Simulation summary

Calculations on an O atom (bonded to 1 In and 2 Ga; 2.89 Å from the defect) at an O vacancy holding one H (charge -1; as H on metal; the missing O was bonded to 3 In and 1 Ga; nearest metals Ga at 1.5 Å, In at 2.4 Å, In at 2.4 Å, In at 2.5 Å and Ga at 3.6 Å) in amorphous In-Ga oxide (In:Ga = 1:1) with HSE06 on r2SCAN geometries (remark: such values missed their lab check; a learned potential made the glass; it may ionize in a larger cell; metals trap two of the electrons, and in HSE06 such forms are almost never as stable as charge +1) yield a NQCC C_Q for ¹⁷O of 4.74 MHz. With harmonic transition-state theory on RPBE//rev-vdW-DF2, we obtain for the reaction Al(N(CH3)2)(iPr-amd)* → Al(N(CH3)2)* + iPr-amd* on Al-terminated Ni2Al3(10-11) (iPr-amd: N,N'-diisopropylacetamidinate) (remark: a much lower path may exist; DFT didn't follow the whole path) a decadic logarithm of the forward rate coefficient in s⁻¹ at 200 °C of -0.7, a decadic logarithm of the forward rate coefficient in s⁻¹ at 300 °C of 1.7, a decadic logarithm of the forward rate coefficient in s⁻¹ at 400 °C of 3.3 and a log10 of the site-normalized backward rate constant in s⁻¹ at unit coverages, 300 °C of -3.9. With LAK with a full core hole on r2SCAN geometries, we obtain for an O atom (neighbours Zn at 1.88 Å (which has 3 O), Zn at 1.95 Å (5 O), Zn at 2.03 Å (4 O), In at 2.18 Å (5 O)) in a-In–Ga–Zn–O with cation ratio In:Ga:Zn = 5:1:6 (no defects, quench #5, broadening = 1 eV, energy calibrated to expt. ZnO peak) (remark: such values missed their lab check; a learned potential made the glass) an O K-edge XANES onset energy at σ = 0.25 Mb of 531.39 eV, a center of mass of the O K-edge XAS spectrum between 528 and 548 eV of 538.80 eV, a location of the 1st of 5 maxima in the O K-edge absorption cross-section of 532.4 eV, an energy of the 2nd of 5 peaks in the O K-edge XANES of 536.4 eV, an energy position of peak 3 of 5 in the O K-edge absorption spectrum of 538.7 eV and an E_peak (O K-edge XAS, peak 4 of 5) of 542.7 eV. With LAK on r2SCAN geometries, we obtain for an O atom (neighbours Ga at 1.76 Å (which has 3 O), In at 2.06 Å (6 O), Zn at 2.17 Å (5 O); 3.11 Å from the defect) at an O vacancy (charge +2; the missing O was bonded to 2 In and 2 Ga; nearest metals Ga at 2.4 Å, In at 2.5 Å, Ga at 2.6 Å, In at 2.9 Å and In at 3.6 Å) in a-In–Ga–Zn–O with cation ratio In:Ga:Zn = 2:3:1 (remark: such values missed their lab check; a learned potential made the glass) a NQCC C_Q for ¹⁷O of 5.93 MHz and an asymmetry parameter of the nuclear quadrupole interaction of 0.60. Calculations on O bound to the V vacancy in vanadium aluminum carbide in P63/mmc, hexagonal with r2SCAN (remark: not checked against measurements) yield a log₁₀ c_v for 50% O trapping at 100 °C (c_v in vacancies per host atom) of -6.0, a log₁₀ c_v for 50% O trapping at 400 °C (c_v in vacancies per host atom) of -3.6 and a log₁₀ c_v for 50% O trapping at 800 °C (c_v in vacancies per host atom) of -2.5. With DD-r2SCAN, we obtain for a Sc_Si-O_i pair in 4H-silicon carbide (most stable geometry for each charge state) (remark: not checked against measurements) an Ω_rel at q = 0 of 18.7 Å³, a biaxial strain coefficient of the formation energy, (001) plane, tensile strain positive, charge state q = 0 of -701 meV/%, a rate of change of the formation energy with uniaxial-stress tensile strain along [100], q = 0, lowest value over orientations of -335 meV/% and a rate of change of the formation energy with uniaxial-stress tensile strain along [100], q = 0, highest value over orientations of -169 meV/%. With B3LYP-D4/C-PCM, we obtain for the second transition state in the aqueous cleavage of the Si-P bond of SiF3-PH2 (a cluster model of phosphorus-doped silicon) by HF2⁻ (3 further explicit waters, etchant at 1 mol/L, associative path; at this point: Si-F forms and H transfer) a Si(central)–P(leaving) bond length of 2.316 Å, an imag. freq. (abs. value) of 102 cm⁻¹, a Si···F distance for the bond being formed of 2.408 Å and an angle between the incoming and leaving groups at the reaction center of 83 °. With HSE06, we obtain for gallium on the arsenic site near the interface of Al2O3 on cation-terminated In0.5Ga0.5As(001) (in the In0.5Ga0.5As slab, 4.7 Å away from its lower cation-terminated (001) boundary with Al2O3 (interface no. 2), bonded neighbours 2 Ga and 2 In) (remark: one site in one model; this method missed its lab check) an isotropic 115In hyperfine parameter at the most spin-polarized atom in charge state -1 of 1040.9 MHz.